Calculated properties

Q: What does r2SCAN meta-GGA give for Sn2PtNi in P-3m1, no. 164?
A: The Im ε_inter at ħω = 0.5 eV is 26, the Im ε_inter at ħω = 0.75 eV is 21, the Im ε_inter at ħω = 1 eV is 23, the Im ε_inter at ħω = 1.25 eV is 24, the Im ε_inter at ħω = 1.5 eV is 14 and the Im ε_inter at ħω = 2 eV is 11.

Q: What does r2SCAN meta-GGA give for Al2GaY3 in P-3m1, no. 164?
A: The Im ε_inter at ħω = 3 eV is 15 and the Im ε_inter at ħω = 5 eV is 4.7.

Q: What does r2SCAN meta-GGA give for Ga2Zn3Ca in C2/m, no. 12?
A: The Im ε_inter at ħω = 3 eV is 18 and the Im ε_inter at ħω = 5 eV is 4.8.

Q: What does r2SCAN meta-GGA give for Al3PdCa3 in C2/m, no. 12?
A: The Im ε_inter at ħω = 0.5 eV is 58, the Im ε_inter at ħω = 0.75 eV is 40, the Im ε_inter at ħω = 1 eV is 32, the Im ε_inter at ħω = 1.25 eV is 26, the Im ε_inter at ħω = 1.5 eV is 24 and the Im ε_inter at ħω = 2 eV is 12.